optB88-vdW predicts that a (112̄0)-oriented surface of trigonal AlAsPTl in P3m1 (8.2 Å slab) has an ionization potential of 5.5 eV.
PET-OMat-S (machine-learned potential) predicts that the (11-20) surface of PtCdAl4 in R-3m (6.4 Å film) has a surface formation energy of 1.0 J/m².
r2SCAN predicts that the neutral sodium vacancy in orthorhombic AlI₄Na in Pnma (24 atoms per supercell) has a total magnetization of the cell of 0.939 μ_B and a largest single-site spin moment (m_max) of 0.115 μ_B.
MS2 predicts that orthorhombic PdSi₂Ti in Pmc2₁ has a calculated energy gap of 0.0 eV.
PBE predicts that a (110)-oriented surface of beta-AlLi (6.7 Å slab) has a mean nearest-neighbour distance of 2.719 Å, a slab thickness between the outermost nuclei of 4.837 Å and a separation of the closest pair of atoms of 2.677 Å.
PBE gives hexagonal Ge₂Mn₆SiSn₃Y in P6̄m2 a ρ_calc of 7.630 g/cc, a mean nearest-neighbour distance of 2.622 Å, a length of lattice vector a of 5.297 Å, a lattice constant c of 8.491 Å, an average distance from Sn to its 8 nearest neighbors of 2.782 Å and an average distance from Si to its 8 nearest neighbors of 2.752 Å.
PBEsol gives a (112̄0)-oriented surface of WC-type MoP (6.4 Å slab) a surface formation energy of 2.7 J/m².
When Al0.4Ga0.6Sb (alloy, F-43m) is measured, the band gap is 1.16 eV (300 K, cast ingot, p-type 8.6e17 to 2.8e18 cm-3, optical). PBE gives Mg substituting for Ga (site 1 of 3) in Ga3Al2Sb5 in Cm (16.7% Mg) a calculated widest DOS gap near the Fermi level EF of 0.379 eV and a calculated gap between the highest occupied and lowest unoccupied levels of 0.000 eV.
In the lab, Na3Sb (hexagonal, P63/mmc) shows an electron affinity of 2.5 eV (n-type). PBEsol predicts that a (0001)-oriented surface of Na3As-type Na₃Sb (4.8 Å slab) has an electron affinity (EA) of 2.2 eV.
RPBE predicts that rhombohedral Mg₂O₆SiSn in R3 has an electron band mass of 0.39 mₑ.
PBEsol gives the (110) surface of FePtGa2 in P4/mmm (4.2 Å film) (remark: doubtful) an electron work function of 4.7 eV.
PBE0@PBE gives a (112̄0)-oriented surface of trigonal GeSi₃ in P3m1 (3.8 Å layer with hydrogen surface passivation) a calculated smallest direct gap of 4.683 eV.